At the DD-RSH-CAM level, Cl on O's site in B-Nb2O5 (space group C2/c) (on the 8f site with 2 Nb neighbours at a mean 1.94 Å) shows a shortest Cl–Nb separation, defect charge +1 of 2.37 Å, an off-center distance of the Cl dopant, charge state +1 of 0.57 Å, a shortest Cl–Nb separation, defect charge 0 of 2.35 Å, an off-center distance of the Cl dopant, charge state 0 of 0.65 Å, a shortest Cl–Nb separation, defect charge -1 of 2.36 Å and an off-center distance of the Cl dopant, charge state -1 of 0.65 Å.